At the RPA+ on r2SCAN's orbitals level, interstitial Al diffusion in polar orthorhombic HfO2 (3+ charge state) (remark: 1 of the search's elastic bands or relaxations gave no result, which could hide a lower path; this method missed its lab check) shows a migration barrier (along [0 0 1]) of 2.11 eV.
According to r2SCAN, interstitial Ag diffusion in ordered zinc-blende In0.5Ga0.5As (P-4m2, tetragonal) (1+ charge state) has a migration barrier (in all three dimensions) of 0.32 eV.
According to r2SCAN on a learned potential's paths, Mg migration by the vacancy mechanism in chalcopyrite MgSiAs2 (I-42d) (charge: 2, path: the easiest) has a migration barrier of 0.54 eV.
According to HSE06, interstitial N diffusion in zircon-type HfSiO4 (I41/amd, tetragonal) (3+ charge state) has a migration barrier (in all three dimensions) of 2.66 eV.
According to r2SCAN, interstitial C diffusion in InP (neutral charge state, unpaired electrons: 2) (remark: If the spin changes on the way, to 0 unpaired electrons, the barrier in r2SCAN could be as low as 1.05 eV; If the spin changes on the way, to 0 unpaired electrons, the barrier in HSE06 could be as low as 1.12 eV) has a migration barrier (in all three dimensions) of 1.26 eV.
At the r2SCAN level, interstitial C diffusion in rhombohedral YOF (R-3m, rhombohedral) (2- charge state) (remark: At the highest saddle the closed shell isn't the lowest electronic state) shows a migration barrier (within the (0 0 1) plane) of 2.53 eV and a upper bound on the migration barrier (in all three dimensions) of 3.02 eV.
According to r2SCAN, vacancy-assisted diffusion of substitutional Cu on Zn sites in zinc-blende ZnS (F-43m, cubic) (2- charge state, unpaired electrons: 1) has a migration barrier (in all three dimensions) of 1.29 eV and a top of the highest hop in which the guest moves of 1.02 eV.
According to HSE06, As migration by the interstitial mechanism in Si3N4 (P63/m) (β-phase, charge +1) has a migration barrier (along [0 0 1]) of 0.00 eV.
At the HSE06 level, Fe migration by the interstitial mechanism in SiC (3C, charge +2) (remark: At the highest saddle the closed shell isn't the lowest electronic state; If the spin changes on the way, to 4 unpaired electrons, the barrier in r2SCAN could be as low as 2.76 eV; If the spin changes on the way, to 4 unpaired electrons, the barrier in HSE06 could be as low as 2.55 eV; If the spin changes on the way, to 2 unpaired electrons, the barrier in r2SCAN in the smaller cell could be as low as 2.86 eV; this method missed its lab check) shows a migration barrier (in all three dimensions) of 3.53 eV.
At the HSE06 on a learned potential's paths level, O vacancy diffusion in monoclinic La2O(CN2)2 (C2/c, monoclinic) (ion charge: -2, path: the easiest) shows a migration barrier of 1.46 eV.
At the r2SCAN level, interstitial La diffusion in bulk 2H-WSe2 (P63/mmc, hexagonal) (3+ charge state) (remark: r2SCAN's barrier changed by -0.38 eV from the smaller supercell to the larger, so it may not be converged in the cell's size) shows a migration barrier (within the (0 0 1) plane) of 1.72 eV.
According to HSE06, interstitial S diffusion in corundum Al2O3 (R-3c, rhombohedral) (2- charge state) has a migration barrier (in all three dimensions) of 2.34 eV.
According to RPA+ on r2SCAN's orbitals, Ti migration by the interstitial mechanism in ZrO2 (monoclinic, charge +2) (remark: If the spin changes on the way, to 2 unpaired electrons, the barrier in HSE06 could be as low as 2.35 eV; this method missed its lab check) has a migration barrier (along [1 0 1]) of 2.70 eV.
At the RPA+ on HSE06's orbitals level, Pd migration by the interstitial mechanism in GaN (wurtzite, charge 0) (remark: this method missed its lab check) shows a migration barrier (within the (0 0 1) plane) of 0.61 eV.
At the HSE06 on a learned potential's paths level, F vacancy diffusion in monoclinic Ba2WO3F4 (Cc, monoclinic) (ion charge: -1, path: the easiest) shows a migration barrier of 0.38 eV.
At the RPA+ on r2SCAN's orbitals level, interstitial Na diffusion in ordered crystalline InGaZnO4 (1+ charge state) (remark: this method missed its lab check) shows a migration barrier (along [0 1 0]) of 0.79 eV.
At the r2SCAN level, interstitial Ar diffusion in MgO (neutral charge state) shows a migration barrier (in all three dimensions) of 0.48 eV.
At the HSE06 level, Co migration by the interstitial mechanism in HfZrO4 (ordered ferroelectric, charge +3) (remark: At the highest saddle the closed shell isn't the lowest electronic state; If the spin changes on the way, to 2 unpaired electrons, the barrier in r2SCAN in the smaller cell could be as low as 3.18 eV; If the spin changes on the way, to 4 unpaired electrons, the barrier in r2SCAN could be as low as 2.86 eV; If the spin changes on the way, to 4 unpaired electrons, the barrier in HSE06 could be as low as 2.88 eV; this method missed its lab check) shows a migration barrier (along [1 0 0]) of 3.82 eV.
According to HSE06 on a learned potential's paths, Cd migration by the interstitial mechanism in chalcopyrite CdSnP2 (I-42d) (charge: 2, path: the easiest) has a migration barrier of 0.41 eV.
At the r2SCAN level, interstitial Cr diffusion in hexagonal La2O3 (P-3m1, trigonal) (3+ charge state, unpaired electrons: 3) (remark: The lowest form's or the saddle's largest moves, in the smaller cell and then in HSE06, add up to over 0.8 Å, so HSE06's value is less sure) shows a migration barrier (within the (0 0 1) plane) of 1.44 eV and a upper bound on the migration barrier (in all three dimensions) of 2.62 eV.
According to HSE06, interstitial K diffusion in β-Ga2O3 (1+ charge state) (remark: this method missed its lab check) has a migration barrier (along [0 1 0]) of 0.42 eV.
According to HSE06, vacancy-assisted diffusion of substitutional La on Ti sites in anatase TiO2 (I41/amd, tetragonal) (5- charge state) has a migration barrier (along [1 0 0]) of 2.30 eV.
According to HSE06, interstitial Be diffusion in zircon-type ZrSiO4 (I41/amd, tetragonal) (2+ charge state) has a migration barrier (along [0 0 1]) of 0.36 eV.
According to CCSD(T) embedded in RPA+, Li vacancy diffusion in LiF (1- charge state) has a migration barrier (one hop, over the shortest distance, 2.82 Å) of 0.68 eV.
At the r2SCAN level, interstitial Zr diffusion in orthorhombic YF3 (Pnma, orthorhombic) (2+ charge state, unpaired electrons: 2) (remark: If the spin changes on the way, to 0 unpaired electrons, the barrier in r2SCAN could be as low as 1.15 eV, or lower if opposite spins part; If the spin changes on the way, to 0 unpaired electrons, the barrier in HSE06 could be as low as 1.09 eV, or lower if opposite spins part) shows a migration barrier (along [0 1 0]) of 1.36 eV and a upper bound on the migration barrier (in all three dimensions) of 1.80 eV.
According to r2SCAN, interstitial vanadium diffusion in GaP (neutral charge state, unpaired electrons: 5) has a migration barrier (in all three dimensions) of 0.91 eV.
According to RPA+ on HSE06's orbitals, Te migration by the vacancy mechanism in GaAs (zinc-blende, on As's site, paired with a vacancy of As, charge -2) (remark: The program warned of gap_may_close; this method missed its lab check) has a migration barrier (in all three dimensions) of 3.17 eV.
At the HSE06 level, interstitial La diffusion in ZnTe (3+ charge state) (remark: The r2SCAN search in the smaller supercell gave a path whose top lies 0.3 eV above this path's highest saddle in that same cell; this method missed its lab check) shows a migration barrier (in all three dimensions) of 0.64 eV.
At the r2SCAN level, Cu migration by the interstitial mechanism in WS2 (P63/mmc) (bulk 2H, charge +1) shows a migration barrier (within the (0 0 1) plane) of 0.47 eV.
According to RPA+ on HSE06's orbitals, Br migration by the interstitial mechanism in BN (hexagonal, charge +1) (remark: this method missed its lab check) has a migration barrier (within the (0 0 1) plane) of 0.19 eV.
At the r2SCAN level, interstitial Na diffusion in rhombohedral LaAlO3 (1+ charge state) (remark: this method missed its lab check) shows a migration barrier (in all three dimensions) of 1.14 eV.
According to HSE06 on a learned potential's paths, interstitial Al diffusion in tetragonal ordered Ga0.5Al0.5P (P-4m2, tetragonal) (ion charge: 3, path: the easiest) has a migration barrier of 1.28 eV.